Calculated properties

DFT (PBEsol) predicts that SnAuSb2 (space group I-42d) has a lowest Γ-point phonon frequency excluding acoustic modes (imaginary reported as negative) of 32.97 cm^-1.